Relaxed structures from a DFT study of Be on Ga's site at the Sb core of the 30° Shockley partial in GaSb (F-43m)

They can include metastable forms and reference structures, such as a clean host or a free molecule. Learned potentials proposed many of the starting structures, and made any amorphous part.

The defect in the dipole's cell (BeGa287Sb288, charge -1), relaxed in r2SCAN:
576
Lattice="23.1983 -21.2788 1.0439 21.9976 21.2788 -0.9209 0 0 17.3492" pbc="T T T"
Sb 13.518 10.181 -0.389
Ga 31.077 11.079 -0.313
Sb 18.604 6.635 -0.199
Sb 26.13 6.625 -0.164
Ga 21.114 7.512 -0.164
Ga 28.625 7.509 -0.222
Sb 21.089 10.168 -0.177
Sb 28.596 10.16 -0.227
Ga 23.597 11.05 -0.171
Ga 16.044 11.054 -0.25
Sb 16.073 13.719 -0.22
Ga 26.103 14.593 -0.168
Sb 23.705 3.084 -0.079
Ga 18.663 3.98 -0.128
Ga 26.198 3.973 -0.106
Sb 23.601 13.705 -0.133
Ga 18.597 14.596 -0.144
Sb 26.152 17.246 -0.094
Sb 18.664 17.254 -0.056
Ga 21.19 18.152 -0.028
Sb 14.002 -0.499 0.133
Ga 16.439 0.44 0.054
Ga 23.822 0.431 0.051
Ga 13.97 -3.169 0.298
Ga 29.062 -3.095 0.263
Sb 31.692 -7.502 0.433
Sb 11.53 -4.165 0.367
Sb 34.228 -3.875 0.433
Ga 11.608 -6.765 0.498
Ga 34.211 -6.562 0.534
Sb 9.086 -7.573 0.632
Ga 6.656 -3.153 0.718
Ga 36.776 -3.035 0.929
Sb 6.661 -0.467 0.916
Ga 4.232 0.472 1.038
Sb 44.602 -0.459 1.179
Ga 42.126 0.445 1.245
Sb 4.576 3.116 1.303
Sb 36.936 -0.389 1.406
Ga 7.134 3.978 1.37
Sb 7.184 6.643 1.477
Ga 37.318 4.059 1.621
Sb 37.354 6.697 1.657
Ga 9.719 7.498 1.69
Sb 12.358 3.036 1.826
Sb 34.832 3.222 1.825
Ga 32.362 7.569 1.798
Sb 32.342 10.207 1.825
Ga 12.257 11.098 1.752
Ga 14.86 3.971 1.945
Sb 14.811 6.633 1.861
Sb 29.888 6.637 1.936
Sb 17.313 10.176 1.933
Sb 10.363 -0.696 1.968
Ga 29.946 3.982 2.004
Sb 22.373 6.624 2.014
Ga 17.328 7.516 1.955
Ga 24.875 7.506 2.006
Sb 24.845 10.159 1.994
Ga 27.344 11.041 1.95
Ga 19.829 11.054 1.989
Sb 19.846 13.713 2.028
Sb 27.34 13.691 1.983
Ga 22.358 14.597 2.046
Sb 32.52 -0.434 2.131
Sb 19.936 3.089 2.065
Sb 27.462 3.089 2.065
Ga 22.438 3.97 2.076
Sb 22.417 17.254 2.132
Ga 24.931 18.147 2.101
Sb 25.127 -0.454 2.21
Ga 12.722 0.421 2.245
Ga 20.084 0.439 2.24
Ga 27.619 0.435 2.167
Ga 22.77 -17.268 2.347
Sb 17.598 -0.453 2.283
Sb 20.266 -18.167 2.381
Sb 22.835 -14.612 2.429
Ga 25.347 -13.727 2.44
Ga 22.826 -6.641 2.439
Sb 22.764 -3.987 2.369
Ga 17.729 -3.107 2.389
Ga 25.266 -3.106 2.373
Ga 17.849 -13.706 2.494
Sb 17.851 -11.057 2.52
Sb 25.369 -11.068 2.472
Ga 20.349 -10.175 2.473
Ga 27.885 -10.188 2.519
Sb 20.325 -7.523 2.455
Sb 27.876 -7.528 2.493
Ga 15.307 -6.658 2.537
Sb 15.246 -4.008 2.467
Sb 30.351 -3.978 2.477
Ga 32.861 -3.051 2.529
Ga 30.392 -6.638 2.574
Ga 10.357 -3.288 2.57
Sb 32.943 -11.098 2.684
Ga 12.846 -10.203 2.656
Sb 12.825 -7.562 2.682
Sb 35.478 -7.5 2.739
Ga 34.81 0.709 2.66
Ga 7.835 -6.707 2.818
Sb 7.85 -4.066 2.874
Ga 38.012 -6.652 2.982
Ga 8.122 0.435 2.973
Sb 38.068 -3.991 3.07
Ga 40.619 -3.126 3.167
Sb 3.062 -0.462 3.213
Ga 0.589 0.451 3.282
Sb 40.892 -0.471 3.399
Ga 38.425 0.396 3.502
Sb 8.436 3.055 3.528
Sb 38.54 3.088 3.733
Ga 36.11 7.567 3.845
Ga 10.999 3.878 3.918
Sb 10.996 6.571 3.891
Sb 13.518 10.18 3.949
Ga 33.626 4.174 3.985
Sb 33.589 6.781 3.979
Ga 13.515 7.5 4.003
Ga 31.096 11.059 4.021
Sb 18.597 6.629 4.14
Ga 28.635 7.52 4.111
Sb 28.6 10.169 4.109
Ga 16.041 11.062 4.09
Sb 16.063 13.729 4.123
Sb 16.146 3.086 4.159
Sb 31.208 3.093 4.157
Ga 18.66 3.971 4.214
Ga 26.201 3.97 4.229
Sb 26.141 6.625 4.17
Ga 21.109 7.508 4.175
Sb 21.088 10.166 4.16
Ga 23.596 11.05 4.166
Sb 23.609 13.708 4.202
Ga 18.589 14.597 4.2
Ga 26.116 14.594 4.17
Sb 26.167 17.253 4.247
Ga 31.275 0.412 4.309
Sb 23.71 3.086 4.255
Sb 18.647 17.256 4.295
Ga 21.171 18.15 4.315
Sb 21.386 -0.451 4.394
Sb 28.804 -0.454 4.391
Ga 16.281 0.439 4.423
Ga 23.872 0.435 4.371
Sb 24.004 -18.163 4.509
Ga 26.528 -17.266 4.523
Ga 21.497 -3.104 4.526
Sb 13.781 -0.482 4.535
Ga 19.024 -17.271 4.57
Sb 19.084 -14.613 4.643
Sb 26.598 -14.608 4.613
Ga 21.584 -13.724 4.607
Sb 21.598 -11.067 4.639
Ga 24.105 -10.183 4.637
Sb 24.086 -7.527 4.618
Ga 26.596 -6.65 4.646
Ga 19.07 -6.643 4.626
Sb 19.005 -3.991 4.556
Sb 26.539 -3.995 4.566
Ga 14.001 -3.133 4.642
Ga 29.046 -3.099 4.608
Ga 29.123 -13.729 4.678
Sb 29.158 -11.063 4.702
Ga 16.603 -10.178 4.701
Sb 16.578 -7.531 4.69
Sb 14.115 -11.078 4.791
Ga 31.683 -10.179 4.824
Sb 31.698 -7.501 4.769
Ga 11.55 -6.65 4.848
Sb 11.515 -3.984 4.846
Sb 34.247 -3.878 4.767
Ga 34.219 -6.564 4.868
Sb 9.073 -7.574 4.975
Ga 6.683 -3.149 5.094
Ga 36.819 -3.079 5.245
Sb 6.928 -0.48 5.202
Ga 34.9 0.703 5.174
Ga 4.429 0.446 5.332
Sb 44.518 -0.459 5.55
Ga 42.039 0.447 5.632
Sb 4.6 3.106 5.63
Sb 37.184 -0.46 5.688
Ga 7.143 3.974 5.691
Sb 7.194 6.641 5.802
Ga 37.344 4.066 5.917
Sb 37.362 6.704 5.992
Ga 9.726 7.498 6.02
Sb 34.875 3.201 6.074
Ga 12.256 11.1 6.089
Sb 12.319 3.021 6.186
Sb 14.798 6.617 6.204
Ga 32.354 7.579 6.183
Sb 32.34 10.214 6.187
Ga 14.843 3.948 6.292
Ga 29.937 3.986 6.304
Sb 22.376 6.624 6.349
Sb 29.881 6.641 6.276
Ga 17.319 7.506 6.293
Ga 24.878 7.504 6.338
Sb 17.309 10.168 6.267
Sb 24.843 10.156 6.331
Ga 19.828 11.047 6.325
Ga 27.343 11.034 6.291
Sb 27.331 13.683 6.33
Sb 32.746 -0.376 6.411
Sb 19.944 3.09 6.401
Sb 27.454 3.088 6.406
Ga 22.444 3.97 6.413
Sb 19.849 13.705 6.361
Ga 22.361 14.594 6.379
Ga 24.93 18.154 6.435
Ga 20.115 0.44 6.537
Ga 27.57 0.435 6.55
Sb 22.42 17.252 6.461
Sb 17.635 -0.457 6.557
Sb 25.091 -0.458 6.576
Sb 20.251 -18.165 6.724
Ga 22.76 -17.267 6.69
Sb 22.757 -3.989 6.712
Ga 17.747 -3.11 6.719
Ga 25.259 -3.109 6.714
Sb 22.829 -14.61 6.769
Ga 17.856 -13.702 6.827
Ga 25.341 -13.719 6.78
Sb 25.37 -11.06 6.809
Ga 20.35 -10.174 6.814
Sb 20.322 -7.521 6.8
Sb 27.886 -7.517 6.829
Ga 22.822 -6.643 6.781
Sb 15.268 -4.011 6.803
Sb 30.375 -3.956 6.807
Ga 12.567 0.412 6.761
Sb 17.852 -11.054 6.862
Ga 27.888 -10.179 6.858
Ga 15.317 -6.664 6.863
Ga 30.405 -6.622 6.907
Ga 32.89 -3.013 6.851
Sb 32.944 -11.099 7.02
Ga 12.85 -10.218 6.964
Sb 12.836 -7.581 6.963
Sb 35.473 -7.498 7.081
Ga 10.314 -3.268 7.141
Ga 7.827 -6.726 7.172
Ga 38.004 -6.648 7.333
Sb 7.821 -4.087 7.259
Sb 38.05 -3.984 7.438
Ga 40.596 -3.115 7.518
Sb 3.115 -0.453 7.477
Ga 7.942 0.471 7.496
Ga 0.639 0.453 7.561
Sb 10.292 -0.675 7.759
Sb 40.771 -0.451 7.795
Ga 38.284 0.485 7.941
Sb 8.396 3.085 7.886
Sb 38.512 3.144 8.084
Sb 10.985 6.579 8.234
Ga 36.109 7.573 8.183
Ga 10.979 3.891 8.273
Ga 33.641 4.012 8.297
Sb 33.626 6.669 8.306
Ga 13.509 7.501 8.342
Sb 13.517 10.181 8.286
Sb 28.595 10.158 8.45
Ga 16.044 11.054 8.426
Ga 31.078 11.072 8.364
Sb 16.166 3.084 8.496
Sb 31.175 3.122 8.483
Ga 18.668 3.982 8.548
Sb 18.604 6.636 8.477
Sb 26.13 6.624 8.511
Ga 21.115 7.512 8.512
Ga 28.625 7.507 8.453
Sb 21.088 10.167 8.498
Ga 23.596 11.048 8.505
Sb 16.073 13.719 8.455
Sb 23.599 13.704 8.543
Ga 18.598 14.596 8.531
Ga 26.101 14.588 8.514
Ga 31.403 0.479 8.554
Sb 23.706 3.083 8.596
Ga 26.199 3.972 8.569
Sb 26.131 17.243 8.592
Sb 18.666 17.254 8.62
Sb 21.333 -0.452 8.747
Sb 28.91 -0.445 8.688
Ga 16.454 0.445 8.734
Ga 23.822 0.43 8.725
Ga 21.193 18.152 8.651
Sb 24.015 -18.163 8.838
Sb 14.012 -0.486 8.828
Ga 19.021 -17.267 8.915
Ga 26.537 -17.267 8.85
Sb 26.603 -14.609 8.941
Ga 21.582 -13.723 8.947
Sb 18.99 -3.987 8.906
Sb 26.55 -3.986 8.9
Ga 21.485 -3.104 8.869
Ga 29.062 -3.095 8.938
Sb 19.08 -14.61 8.984
Ga 29.13 -13.738 9.01
Sb 21.602 -11.066 8.976
Sb 29.159 -11.069 9.037
Ga 16.59 -10.181 9.04
Ga 24.109 -10.181 8.976
Sb 16.561 -7.53 9.036
Sb 24.094 -7.524 8.955
Ga 19.055 -6.642 8.967
Ga 26.605 -6.643 8.981
Ga 14.031 -3.151 8.985
Sb 14.092 -11.056 9.139
Sb 31.692 -7.502 9.107
Sb 34.228 -3.876 9.107
Ga 31.682 -10.181 9.161
Ga 11.614 -6.822 9.184
Ga 34.211 -6.562 9.209
Sb 11.621 -4.21 9.204
Sb 9.081 -7.578 9.321
Ga 6.623 -3.137 9.454
Ga 36.776 -3.035 9.603
Sb 6.658 -0.457 9.609
Ga 4.222 0.475 9.721
Sb 44.603 -0.459 9.855
Ga 42.127 0.445 9.92
Sb 4.571 3.118 9.98
Sb 36.936 -0.389 10.079
Ga 7.128 3.983 10.052
Sb 7.182 6.647 10.153
Ga 37.318 4.058 10.296
Sb 37.354 6.696 10.332
Ga 9.719 7.498 10.367
Ga 12.256 11.098 10.427
Sb 12.357 3.039 10.507
Sb 34.832 3.222 10.499
Sb 14.81 6.633 10.536
Ga 32.362 7.572 10.474
Sb 32.342 10.21 10.506
Ga 14.861 3.972 10.624
Sb 29.888 6.638 10.613
Ga 17.328 7.516 10.63
Sb 17.313 10.176 10.608
Ga 27.345 11.042 10.628
Sb 10.368 -0.695 10.689
Sb 19.938 3.09 10.741
Sb 27.462 3.089 10.74
Ga 29.947 3.983 10.679
Sb 22.374 6.625 10.69
Ga 24.876 7.506 10.681
Sb 24.846 10.159 10.67
Ga 19.829 11.054 10.665
Sb 19.845 13.712 10.704
Sb 27.34 13.692 10.663
Ga 22.358 14.597 10.724
Sb 32.519 -0.434 10.805
Ga 27.619 0.436 10.842
Ga 22.439 3.97 10.752
Sb 22.418 17.253 10.813
Ga 24.932 18.147 10.798
Sb 25.128 -0.454 10.885
Ga 12.729 0.429 10.947
Ga 20.087 0.439 10.917
Ga 22.771 -17.268 11.023
Sb 22.765 -3.987 11.044
Ga 25.267 -3.106 11.048
Sb 17.601 -0.452 10.966
Sb 20.266 -18.167 11.056
Sb 22.835 -14.612 11.104
Ga 25.347 -13.727 11.115
Sb 25.369 -11.068 11.147
Ga 20.35 -10.175 11.147
Sb 20.325 -7.522 11.131
Ga 22.826 -6.641 11.114
Ga 17.732 -3.106 11.076
Ga 17.849 -13.706 11.168
Sb 17.852 -11.057 11.196
Ga 27.885 -10.188 11.194
Sb 27.876 -7.528 11.167
Ga 15.304 -6.656 11.215
Ga 30.392 -6.638 11.249
Sb 15.249 -4.003 11.177
Sb 30.351 -3.978 11.15
Ga 32.861 -3.052 11.203
Ga 12.847 -10.2 11.343
Ga 34.811 0.708 11.334
Sb 32.942 -11.098 11.359
Sb 12.822 -7.559 11.39
Sb 35.478 -7.5 11.413
Ga 10.37 -3.283 11.356
Ga 7.836 -6.706 11.513
Sb 7.854 -4.065 11.572
Ga 38.012 -6.653 11.656
Sb 38.068 -3.991 11.744
Ga 8.116 0.439 11.677
Ga 40.618 -3.127 11.841
Sb 3.059 -0.461 11.896
Ga 0.586 0.452 11.96
Sb 40.892 -0.472 12.073
Ga 38.425 0.395 12.176
Sb 8.436 3.06 12.205
Sb 38.54 3.087 12.407
Ga 36.112 7.566 12.521
Ga 11 3.877 12.604
Sb 10.995 6.571 12.568
Sb 13.518 10.179 12.625
Ga 33.626 4.174 12.66
Sb 33.59 6.781 12.655
Ga 13.514 7.499 12.679
Ga 31.097 11.073 12.699
Sb 16.144 3.084 12.836
Sb 31.208 3.093 12.832
Sb 18.597 6.628 12.816
Sb 26.143 6.628 12.846
Ga 28.636 7.525 12.787
Sb 21.09 10.166 12.835
Sb 28.604 10.175 12.786
Ga 16.04 11.061 12.765
Ga 23.598 11.052 12.843
Sb 16.062 13.728 12.797
Sb 23.711 3.088 12.931
Ga 18.658 3.971 12.89
Ga 26.202 3.973 12.904
Ga 21.109 7.509 12.85
Sb 23.612 13.709 12.878
Ga 18.588 14.597 12.876
Ga 26.118 14.598 12.852
Sb 26.19 17.255 12.933
Ga 23.874 0.436 13.046
Ga 31.275 0.412 12.984
Sb 18.645 17.255 12.971
Ga 21.167 18.15 12.993
Sb 21.389 -0.451 13.071
Sb 28.805 -0.454 13.066
Ga 16.274 0.436 13.104
Sb 24.004 -18.163 13.185
Ga 19.024 -17.271 13.244
Ga 26.528 -17.265 13.203
Sb 19.01 -3.991 13.238
Sb 26.54 -3.995 13.241
Ga 21.5 -3.104 13.203
Sb 13.779 -0.487 13.229
Sb 19.084 -14.614 13.318
Sb 26.598 -14.607 13.288
Ga 21.585 -13.724 13.281
Sb 21.598 -11.067 13.313
Ga 24.105 -10.183 13.312
Sb 24.086 -7.527 13.293
Ga 26.597 -6.65 13.32
Ga 19.069 -6.644 13.301
Ga 13.939 -3.148 13.333
Ga 29.047 -3.099 13.282
Ga 29.123 -13.729 13.357
Sb 29.158 -11.063 13.378
Ga 16.603 -10.176 13.375
Sb 16.576 -7.529 13.368
Sb 31.698 -7.501 13.443
Sb 34.247 -3.878 13.441
Sb 14.117 -11.081 13.471
Ga 31.683 -10.179 13.5
Ga 11.542 -6.58 13.538
Ga 34.219 -6.564 13.542
Sb 9.082 -7.561 13.667
Sb 11.445 -3.919 13.683
Ga 6.718 -3.165 13.825
Ga 34.899 0.702 13.847
Ga 36.818 -3.079 13.919
Sb 6.925 -0.487 13.894
Ga 4.432 0.447 14.012
Sb 44.514 -0.46 14.227
Ga 42.037 0.448 14.307
Sb 4.603 3.106 14.307
Sb 37.184 -0.46 14.362
Ga 7.149 3.969 14.375
Sb 7.195 6.637 14.48
Ga 37.345 4.063 14.592
Sb 34.875 3.2 14.748
Sb 37.364 6.7 14.666
Ga 9.726 7.498 14.697
Ga 12.256 11.1 14.764
Sb 12.311 3 14.863
Sb 14.795 6.611 14.878
Ga 32.354 7.582 14.858
Sb 17.308 10.166 14.942
Sb 32.34 10.216 14.862
Ga 14.831 3.94 14.967
Ga 29.937 3.987 14.978
Sb 22.378 6.627 15.024
Sb 29.881 6.642 14.951
Ga 17.316 7.503 14.967
Ga 24.88 7.51 15.013
Sb 24.851 10.164 15.005
Ga 19.827 11.046 15
Ga 27.35 11.051 14.966
Sb 19.849 13.705 15.035
Sb 27.35 13.701 15.005
Sb 32.746 -0.376 15.085
Sb 19.944 3.091 15.076
Sb 27.455 3.089 15.08
Ga 22.444 3.973 15.088
Ga 22.361 14.594 15.054
Sb 22.421 17.252 15.135
Ga 24.933 18.15 15.109
Sb 17.635 -0.458 15.232
Ga 20.113 0.44 15.211
Ga 27.57 0.436 15.225
Sb 25.092 -0.457 15.251
Sb 20.25 -18.165 15.399
Ga 22.76 -17.266 15.366
Sb 22.829 -14.609 15.444
Sb 22.761 -3.989 15.387
Ga 17.737 -3.112 15.393
Ga 25.262 -3.109 15.389
Ga 12.499 0.379 15.44
Ga 17.856 -13.702 15.501
Ga 25.341 -13.718 15.456
Sb 17.853 -11.054 15.535
Sb 25.37 -11.06 15.484
Ga 20.351 -10.174 15.488
Ga 27.888 -10.179 15.534
Sb 20.322 -7.522 15.474
Sb 27.886 -7.517 15.504
Ga 15.307 -6.657 15.537
Ga 22.823 -6.643 15.456
Sb 15.257 -4.006 15.478
Sb 30.375 -3.956 15.482
Ga 32.89 -3.013 15.525
Ga 12.848 -10.208 15.637
Sb 12.826 -7.572 15.635
Ga 30.405 -6.622 15.582
Sb 32.944 -11.099 15.695
Sb 35.473 -7.498 15.755
Be 10.308 -3.248 15.83
Ga 7.834 -6.658 15.85
Sb 7.996 -4.031 15.934
Ga 38.004 -6.648 16.008
Sb 38.048 -3.984 16.112
Ga 40.593 -3.115 16.193
Sb 3.112 -0.455 16.151
Ga 8.003 0.445 16.172
Ga 0.639 0.453 16.235
Sb 10.283 -0.834 16.384
Sb 40.769 -0.451 16.47
Ga 38.283 0.485 16.616
Sb 8.408 3.069 16.562
Sb 38.512 3.144 16.759
Ga 10.978 3.893 16.943
Sb 10.987 6.58 16.908
Ga 36.109 7.572 16.855
Ga 33.641 4.011 16.971
Sb 33.626 6.668 16.978
Ga 13.509 7.502 17.015
Ga 31.403 0.479 17.228
Sb 16.162 3.081 17.168
Sb 31.175 3.122 17.157
Sb 21.333 -0.452 17.42
Sb 28.91 -0.445 17.363
Sb 24.015 -18.163 17.512
Ga 26.538 -17.267 17.525
Ga 21.486 -3.104 17.541
Ga 19.02 -17.267 17.59
Sb 26.604 -14.609 17.616
Ga 21.582 -13.723 17.622
Sb 24.094 -7.524 17.629
Ga 19.054 -6.642 17.64
Sb 18.993 -3.988 17.574
Sb 26.551 -3.986 17.576
Sb 19.079 -14.609 17.659
Ga 29.131 -13.739 17.685
Sb 21.602 -11.065 17.651
Sb 29.159 -11.07 17.712
Ga 16.59 -10.18 17.713
Ga 24.108 -10.181 17.651
Sb 16.56 -7.53 17.704
Ga 26.605 -6.643 17.656
Sb 14.093 -11.059 17.806
Ga 31.682 -10.181 17.835
